compound & space group & functional & result \\
\hline
LiInCl4 & C2/m & hybrid DFT (HSE06) & calculated direct band gap 4.57 eV; calculated electronic band gap E$_g$ with SOC included 4.56 eV \\
PTaV & Pnma, no. 62 & DFT (r2SCAN) & cell volume per atom 13.8 Å³/atom \\
B$_3$CrNb & Cmcm, no. 63 & DFT (r2SCAN) & niobium electric field gradient (V$_{zz}$) 4.88 ×10²¹ V/m²; (V$_{xx}$ − V$_{yy}$)/V$_{zz}$ at the Nb site 0.56; size of the Nb NMR quadrupolar coupling C$_Q$ 37.8 MHz; highest NQR transition frequency for Nb 6.13 MHz; chromium electric field gradient (V$_{zz}$) 2.44 ×10²¹ V/m²; (V$_{xx}$ − V$_{yy}$)/V$_{zz}$ at the Cr site 0.99 \\
CSnV$_2$ & R$\bar{3}$m, no. 166 & DFT (r2SCAN) & vanadium electric field gradient (V$_{zz}$) 0.15 ×10²¹ V/m²; (V$_{xx}$ − V$_{yy}$)/V$_{zz}$ at the V site 0.03; size of the V NMR quadrupolar coupling C$_Q$ 0.184 MHz; highest NQR transition frequency for V 0.039 MHz; tin electric field gradient (V$_{zz}$) -27.6 ×10²¹ V/m²; (V$_{xx}$ − V$_{yy}$)/V$_{zz}$ at the Sn site 0.00 \\